{"compound": "wurtzite GaN", "space_group": "P63mc", "system": "Al on Ga's site next to Zn on Ga's site, charge 0, spin 1/2, about C1 symmetry, nucleus: Ga with 4 N at 1.93 to 1.96 Å, 1.95 Å from the atom with the most spin, the 2nd highest in isotropic coupling's size of 3 such", "method": "HSE", "quadrupole coupling eQVzz/h of ⁶⁹Ga [MHz]": 13.1, "field-gradient asymmetry η": 0.42, "net spin on the atom (in its Voronoi cell) [electrons]": -0.006, "net s spin on the atom (in its PAW sphere) [electrons]": -0.005, "net p spin on the atom (in its PAW sphere) [electrons]": -0.008, "net d spin on the atom (in its PAW sphere) [electrons]": 0.008}